Computed values

Crystal & Case & Theory & Remark & Core-level C 1s binding energy (from the Fermi level, calibrated to one measured line) [eV] \\
\hline
Mo(110), with half a layer of O in threefold hollows (2×1) & C atom (in CHO2; bonded to H and 2 O) of reacted HCOOH (split into CHO2 (on Mo) and H (on O)), coverage 0.89 per nm² & r2SCAN ΔSCF on r2SCAN+rVV10 geometries & other products may be lower & 287.06 \\
clean Ru(0001) surface & C atom (bonded to H, O and C, and to Ru of the surface) of intact adsorbed benzaldehyde, at a coverage of 0.99/nm² & r2SCAN ΔSCF on r2SCAN+rVV10 geometries & its lab check passed, but had no case like this & 285.04 \\